Simulation summary

According to DFT (PBEsol), a (110)-oriented Sb2SiZn surface (I-42d) (t_film = 6.4 Å) has a surface energy of 0.63 J/m². At the DFT (PBEsol) level, a (110)-oriented AuZn2Zr surface (Fm-3m) (t_film = 6.7 Å) shows a surface energy of 1.41 J/m². At the r²SCAN+rVV10 level, the (11-20) surface of SrRuGe3 (P63/mmc) (9.2 Å film) shows a surface energy of 1.28 J/m². According to DFT (LDA), a (001)-oriented CaH4Pt surface (Immm) (t_film = 10.2 Å) (remark: doubtful: it includes the strain energy of another functional's geometry) has a surface energy of 0.33 J/m². At the DFT (LDA) level, a (100)-oriented In4SbSe3 surface (I4/mmm) (t_film = 11.8 Å) (remark: doubtful: it includes the strain energy of another functional's geometry) shows a surface energy of 0.44 J/m². At the DFT (PBEsol) level, a (110)-oriented NiZn3Zr4 surface (P4/mmm) (t_film = 9.2 Å) shows a surface energy of 1.81 J/m². According to MACE-MPA-0 (machine-learned potential), a (001)-oriented C3Ti2W2 surface (C2/m) (t_film = 15.4 Å) has a surface energy of 2.78 J/m². At the DFT (PBEsol) level, a (0001)-oriented AgBi6In12 surface (R-3) (t_film = 9.2 Å) (remark: doubtful: the cells may differ in a second way, such as a distortion that only some of them made, so their differences needn't come from the stated change) shows a surface energy of 0.41 J/m².